First-principles data

* shorted FeCAP made of (001)-oriented Pca21 Hf0.5Zr0.5O2 and W(110) electrodes, 8 cation planes thick, ordered alloy, bcc W strained to fit the film, abrupt single-domain model, polarization counted from cubic fluorite, with 1/6 O removed for each outermost cation at its top interface, polarized away from the top interface, at the interface that the polarization points toward: r2SCAN+rVV10 (remark: not checked against measurements) areal density of contacts from the film's Hf to the electrode's W 15.1 per nm², shortest length of contacts from the film's Hf to the electrode's W 2.84 Å, mean length of contacts from the film's Hf to the electrode's W 3.30 Å